DFT results

Compound; Space group; Theory; Real part of the relative permittivity at 633 nm; Imaginary part of the dielectric function at 633 nm
Mg4Pd5Ag; #123; r2SCAN meta-GGA; -8.9; 12
Ba3N2; #164; r2SCAN+rVV10; 2.4; 5.0
La2Mo2N5; #123; r2SCAN meta-GGA; 9.3; 11
pyrochlore Eu2Tc2O7; -; r2SCAN meta-GGA; 5.9; 1.8